PBEsol run on OH-terminated amorphous SiO2 (4.1 OH nm⁻²), band of the bend of OH bonded to Si (mixed with the motion of the slab's own bonds; the 3rd highest in wavenumber of 3 such; one mode per cell) at the reacting site before the step O-H* + Si(nPr)(OMe)3 → O-Si(OMe)3* + C3H8, cell covering 1.5 square nanometres (remark: not checked against measurements; one small patch, and a learned potential made the glass; less sure, as it couples to atoms that were held) finished: infrared intensity (per cell, field normal to the surface) = 14 km/mol
PBEsol run on hydroxylated m-HfO2(-111) with 2.3 terminal and 2.3 bridging OH groups per nm², band of the wag of CH2 bonded to two C (one mode per cell) at the reacting site after the step O-H* + Si(nPr)Cl3 → O-Si(nPr)Cl2* + HCl, cell covering 1.3 square nanometres (remark: not checked against measurements; the product may have lower forms; rough, from few k-points) finished: infrared intensity (per cell, summed over both in-plane directions) = 0.8 km/mol
PBEsol run on Si(100)-(2×1), with one H on each dimer atom, band of the Si-H stretch of SiH bonded to three Si (the lower in wavenumber of 2 such; one mode per cell) at the reacting site after the step Si-H* + Hf(NEt2)4 → Si-Hf(NEt2)3* + HNEt2, 1.2 nm² cell (remark: not checked against measurements; the product may have lower forms) finished: infrared intensity (per cell, field normal to the surface) = 10 km/mol
rev-vdW-DF2 run on β-Si3N4(0001) with 6.0 NH2 and 6.0 NH per nm², band of the antisymmetric N-H stretch of weakly hydrogen-bonded NH2 bonded to Hf and Si (one mode per cell) at the reacting site before the step N-Hf(NH2)(NMe2)2* + NH3 → N-Hf(NH2)2(NMe2)* + HNMe2 (earlier: Hf(NMe2)4 binds at N-H and loses NMe2 as HNMe2, then NH3 replaces the grafted group's NMe2 with NH2, releasing HNMe2), 1.5 nm² cell (remark: not checked against measurements) finished: infrared intensity (per cell, field normal to the surface) = 0.4 km/mol
rev-vdW-DF2 run on clean Ru(0001) surface, band of the symmetric Ru-F stretch of F bonded to three Ru (3 modes per cell) at the reacting site after the step WF4* → WF3* + F* (earlier: WF6 dissociates at its bond to F, then the fragment gives F to the face), cell covering 1.0 square nanometres (remark: not checked against measurements; the product may have lower forms) finished: infrared intensity (per cell, field normal to the surface) = 14 km/mol
PBEsol run on OH-terminated amorphous InGaZnO4 (6.9 OH nm⁻²), band of the In-O stretch of OH bonded to Al and In (mixed with the bend of OH bonded to Al and In; the higher in wavenumber of 2 such; one mode per cell) at the reacting site before the step O-H* + O-AlMe2* → (O)2AlMe* + CH4 (earlier: AlMe3 monomer binds at O-H and loses Me as CH4), cell covering 1.2 square nanometres (remark: not checked against measurements; one small patch, and a learned potential made the glass) finished: infrared intensity (per cell, field normal to the surface) = 1.7 km/mol
PBEsol run on clean Ir(111) surface, band of the Ir-O stretch of O bonded to Ir and Mo (mixed with the Mo-Cl stretch of Cl bonded to Ir and Mo; one mode per cell) at the reacting site after the step MoO2Cl2 → MoOCl2* + O*, cell covering 1.0 square nanometres (remark: not checked against measurements; the product may have lower forms) finished: infrared intensity (per cell, field normal to the surface) = 0.1 km/mol
PBEsol run on clean Mo(110) surface, band of the symmetric Mo-F stretch of F bonded to three Mo (one mode per cell) at the reacting site before the step WF5* → WF4* + F* (earlier: WF6 dissociates at its bond to F), cell covering 1.1 square nanometres (remark: not checked against measurements) finished: infrared intensity (per cell, field normal to the surface) = 1.8 km/mol
PBEsol run on hydroxylated α-Al2O3(0001), with 15.3 bridging OH per nm², band of the O-H stretch of OH bonded to two Al (2 modes per cell) at the reacting site after the step O-SiMe3* + ZnEt2 → O-ZnEt* + SiMe3Et (earlier: SiMe3(NMe2) binds at O-H and loses NMe2 as HNMe2), 1.4 nm² cell (remark: not checked against measurements; another conformer than in r2SCAN+rVV10; the product may have lower forms) finished: infrared intensity (per cell, field normal to the surface) = 21 km/mol